Mn3Fe9Rh in P1 was studied in r²SCAN, where its total magnetic moment per atom equals 2.20 μB per atom.
Within r2SCAN+rVV10, BiP5 in Cmc21 is found to have a total magnetic moment per atom of 0.00 μB per atom.
Within r²SCAN, the Zr-Ag-Cd compound Zr2AgCd in P4mm, no. 99 is found to have a total magnetic moment per atom of 0.00 μB per atom.
Within r²SCAN, calcium tantalum silicide (CaTa11Si24) in C2, no. 5 is found to have a total magnetic moment per atom of 0.00 μB per atom.
Within r²SCAN, the Ti-Pd-Al compound TiPd2Al3 in P4/mmm, no. 123 is found to have a total magnetic moment per atom of 0.00 μB per atom.
the Y-Ag compound Y2Ag3 in I4/mmm, no. 139 was studied in r²SCAN, where its total magnetic moment per atom equals 0.00 μB per atom.
Within r2SCAN+rVV10, scandium magnesium oxide (Sc6Mg2O) in Fm-3m, no. 225 (remark: the magnetic order is undecided) is found to have a total magnetic moment per atom of 0.12 μB per atom.
Li2ZnSiS4 in Pmn21, no. 31 was studied in r²SCAN, where its total magnetic moment per atom equals 0.00 μB per atom.
Ir8As23S in Pm, no. 6 was studied in r²SCAN, where its total magnetic moment per atom equals 0.00 μB per atom.
Within r2SCAN+rVV10, zirconium tantalum carbide (ZrTa2C2) in R-3m, no. 166 is found to have a total magnetic moment per atom of 0.00 μB per atom.
α-As was studied in r2SCAN+D4, where its total magnetic moment per atom equals 0.00 μB per atom.
Within r2SCAN+rVV10, Pt3Bi4Te2 in P3 is found to have a total magnetic moment per atom of 0.00 μB per atom.